First-principles data

rev-vdW-DF2 predicts that the reaction HF* → F* + H* on Si-terminated IrSi(011) (axes b < a < c) precovered with 10.2 F per nm² (1.57 nm² surface supercell) (remark: this method missed its lab check on clean surfaces' barriers; the surface itself rearranges; the layer rearranges into a lower form than its reference; an adsorbed state may be short-lived; the layer has a lower arrangement that the search missed; counts from the reactant's rearranged layer; the search may have missed a lower arrangement of the layer; may include a further rebuilding of the surface) has an activation barrier from the adsorbed reactant of 0.79 eV.